DFT results

With PBE, we obtain for rhombohedral Cu2NiRu (space group R3m) a volume of 12 Å³ per atom.

With MACE-MPA-0 (machine-learned potential), we obtain for tetragonal VNbC2 (space group P4/mmm) a lowest optical phonon at the zone centre (negative if imaginary) of 178.2 cm⁻¹.